Simulation summary

- rhombohedral La2PtAl6Ge4 (R-3m, rhombohedral): DFT-r2SCAN maximum ρλ over the transport axes 77.6 ×10⁻¹⁶ Ω m²
- Pd3Pt2 (I4/mmm): DFT-r2SCAN maximum ρλ over the transport axes 6.66 ×10⁻¹⁶ Ω m², spin polarization of the current -5 %
- orthorhombic Y4AgS2 (Cmcm, orthorhombic): DFT-r2SCAN maximum ρλ over the transport axes 50.3 ×10⁻¹⁶ Ω m²
- orthorhombic VPd5Pt2 (Pbam, orthorhombic): DFT-r2SCAN maximum ρλ over the transport axes 15.3 ×10⁻¹⁶ Ω m², spin polarization of the current -1 %